{"compound": "ZrTa3C4", "space_group": "I4/mmm", "system": "neutral C vacancy (next to 4 Ta and 2 Zr), 32-atom cell, from the pure elements", "method": "MS-PBEl", "remark": "doubtful: it includes the strain energy of another functional's geometry", "formation enthalpy [eV]": 0.58}
{"compound": "ZnCu₄Ca₂Ge₃", "space_group": "P4̄m2, no. 115", "system": "neutral Zn-on-Cu antisite defect (Zn_Cu) (site 2 of 3), pure-element reservoirs, 30-atom supercell", "method": "DFT-r2SCAN", "remark": "doubtful: it includes the strain energy of another functional's geometry", "formation enthalpy [eV]": -0.08}
{"compound": "GeSiCSn", "space_group": "Pm, no. 6", "system": "neutral Sn vacancy (V_Sn) (site 1 of 2), pure-element reservoirs, 32-atom supercell", "method": "DFT-PBEsol", "formation enthalpy [eV]": -0.01}
{"compound": "MgCaBa₃", "space_group": "Cmcm, no. 63", "system": "neutral Ca-on-Ba antisite defect (Ca_Ba) (4-fold site), pure-element reservoirs, 30-atom supercell", "method": "r²SCAN+SOC", "remark": "doubtful: it includes the strain energy of another functional's geometry", "formation enthalpy [eV]": 0.01}
{"compound": "In8TeS2Se5", "space_group": "P3m1", "system": "neutral Se vacancy (site 5 of 5), 48-atom cell, from the pure elements", "method": "HSE06+D3(BJ)", "remark": "doubtful: it includes the strain energy of another functional's geometry", "formation enthalpy [eV]": 2.88}
{"compound": "Sn₂RbCsO₃", "space_group": "R3̄m, no. 166", "system": "neutral Rb vacancy (V_Rb), pure-element reservoirs, 28-atom supercell", "method": "DFT (LDA)", "remark": "doubtful: it includes the strain energy of another functional's geometry", "formation enthalpy [eV]": 2.81}
{"compound": "SnRu", "space_group": "Pm3̄m, no. 221", "system": "neutral Ru vacancy (V_Ru), Sn-rich limit, 32-atom supercell", "method": "MS-PBEl", "remark": "doubtful: it includes the strain energy of another functional's geometry", "formation enthalpy [eV]": 0.11}
{"compound": "Y4ZnSe3", "space_group": "I4/mmm", "system": "neutral Y vacancy (next to 5 Se and 1 Zn), 32-atom cell, from the pure elements", "method": "MACE-MPA-0 (machine-learned potential)", "formation enthalpy [eV]": 1.96}
{"compound": "Ti₂Ba₂O₅", "space_group": "P4/mmm, no. 123", "system": "neutral Ba vacancy (V_Ba) (8-fold site), pure-element reservoirs, 36-atom supercell", "method": "DFT-r2SCAN", "formation enthalpy [eV]": 3.66}
{"compound": "GaZn₂Nb", "space_group": "P4/mmm, no. 123", "system": "neutral Ga vacancy (V_Ga), pure-element reservoirs, 32-atom supercell", "method": "r²SCAN+SOC", "remark": "doubtful", "formation enthalpy [eV]": 2.08}
{"compound": "NiCo₃Si₂", "space_group": "Pmn2₁, no. 31", "system": "neutral Si vacancy (V_Si) (next to 8 Co and 2 Ni), pure-element reservoirs, 24-atom supercell", "method": "SOGGA", "remark": "doubtful: it includes the strain energy of another functional's geometry", "formation enthalpy [eV]": 4.12}
{"compound": "Mo₇Ti", "space_group": "P4/mmm, no. 123", "system": "neutral Mo vacancy (V_Mo) (site 3 of 4), Mo-rich limit, 32-atom supercell", "method": "DFT-r2SCAN", "formation enthalpy [eV]": 3.98}